First-principles data

ordered ZnS0.5Se0.5 in R3m, (11-20) face, 7.8 Å thick layer
functional: DFT-LDA
theoretical band gap: 2.1 eV

ordered Hf0.5Zr0.5C in R-3m, (11-20) face, 6.6 Å thick layer
functional: GGA-PBE
work function: 3.2 eV

TaMo2SnSe4S4 in P3m1
functional: GGA-PBE
remark: doubtful: it includes the strain energy of another functional's geometry
energy of formation: -0.6 eV per atom

Li6Cl4IBr in Cmmm
functional: PBEsol+D3(BJ)
energy of formation: -1.8 eV per atom

NaLiBa6N2 in P-6m2
functional: GGA-PBEsol
lattice constant a: 8.256 Å
lattice constant c: 6.844 Å

Cs2SiF6 in Fm-3m, (110) surface, 9.4 Å film
functional: HSE06@PBE
theoretical band gap: 8.4 eV

Nb3Sb in Pm-3n
functional: r²SCAN
density of states within about 0.4 eV of the Fermi level: 0.539 states/eV per atom
shear modulus (Hill average): 86.04 GPa
Young's modulus (Hill average): 222.7 GPa
elastic constant C11: 325.3 GPa
elastic constant C12: 108.0 GPa
elastic constant C44: 73.56 GPa

Zr2SSe2Te in P3m1
functional: rVV10
lattice constant a: 3.759 Å
lattice constant c: 13.10 Å

TiPdSi2 in Pmc21
functional: r²SCAN
energy of formation: -0.5 eV per atom

Hf2ZrTiO8 in Pm, neutral Vac_O center (next to 1 Ti), simulation box of 24 atoms
functional: HSE
theoretical widest gap near the Fermi level: 3.092 eV
theoretical gap between filled and empty levels: 1.502 eV

GaLuO3 in Cm
functional: GGA-PBEsol
lattice constant a: 12.39 Å
lattice constant b: 3.165 Å
lattice constant c: 6.595 Å
density: 7.872 g/cm³
mean distance to the nearest neighbour: 1.974 Å
β of the conventional cell: 107.3 °
expt.: GaLuO3 (phase not stated): density = 8.8 g/cm³

cubic aluminium arsenide, (110) face, 18.1 Å thick layer
functional: HSE06@PBE
electron affinity: 4.2 eV
expt.: AlAs (F-43m): electron affinity = 3.5 eV (approximate value)

Ta2O5 (ditantalum pentoxide) in Cmmm, (100) face, 9.7 Å thick layer
functional: HSE06@PBE
electron affinity: 3.2 eV
expt.: Ta2O5 (phase not stated): electron affinity = 3.3 eV

AgCuSn in I4/mmm
functional: PET-MAD-S 1.6 (machine-learned potential)
elastic constant C44: 6.19 GPa
Poisson's ratio (Hill average): 0.413
longitudinal speed of sound in a polycrystal: 3.344 km/s
transverse speed of sound in a polycrystal: 1.284 km/s
elastic Debye temperature: 164.2 K

L12 Ni3Pt in Pm-3m
functional: GGA-PBE
volume: 12 Å³ per atom

Na2Au in I4/mcm, (100) face, 14.8 Å thick layer
functional: GGA-PBE
theoretical band gap: 0.0 eV

CdHg2Zn5S8 in Pm
functional: PBE+D3(BJ)
hole mass (harmonic mean over directions): 0.390 m_e
energy of mixing from Hg3Zn5S8 and Cd3Zn5S8 in the Pm structure: 0.115 meV/atom

WIrO4 in Cmmm, (010) face, 10.0 Å thick layer
functional: GGA-PBEsol
density of states within about 0.2 eV of the Fermi level: 0.417 states/eV per atom

Ga2TeS in R3m, sheet, 2 layers
functional: r2SCAN+D3(BJ)
theoretical band gap: 0.8 eV

Sb2SSeI2 in Pmn21, neutral Vac_I center (site 1 of 2), 24 atoms per supercell, pure elements as reference
functional: SevenNet-0+D3(BJ) (machine-learned potential)
defect formation energy: 1.5 eV

CO2 (carbon dioxide) in P6222
functional: GGA-PBEsol
density: 3.023 g/cm³
mean distance to the nearest neighbour: 1.386 Å
lattice constant a: 4.251 Å
lattice constant c: 4.633 Å
mean distance from C to its 4 nearest neighbours: 1.386 Å
expt.: CO2 (cubic, Pa-3): density = 1.56 g/cm³ (194 K)

CuSO4 in Cmcm
functional: GGA-PBEsol
largest spin moment on one atom: 0.651 μB
expt.: CuSO4 (CuSO4 type, Pnma): ordered moment = 0.8 μB (for Cu, neutron diffraction)

AuTeI in P21/c, (001) face, 14.3 Å thick layer
functional: HSE06@PBE
theoretical smallest direct gap: 1.653 eV
expt.: bulk AuTeI (P21/c): optical gap = 0.9 eV (approximate value, spectral reflectance)

Mg3SSe2 in P3m1, (11-20) face, 4.2 Å thick layer
functional: DFT-LDA
remark: doubtful: it includes the strain energy of another functional's geometry
surface energy: 0.6 J/m²